DFT-r2SCAN gives Ag$_2$SiTe$_2$Se(010) surface (Cmc2$_1$, No. 36) a surface energy of 0.20 J/m2.

DFT-r2SCAN gives Mg$_3$Ga$_8$Se$_9$S$_6$(100) surface (P1, No. 1) a surface energy of 0.53 J/m2.

r2SCAN+rVV10 predicts that ordered AgMg$_{2.5}$Cd$_{1.5}$I$_9$(01-11) surface (P321, No. 150) has a surface energy of 0.21 J/m2.

DFT-r2SCAN predicts that RbHg$_2$AlTe$_4$(0001) surface (P3$_1$21, No. 152) has a surface energy of 0.16 J/m2.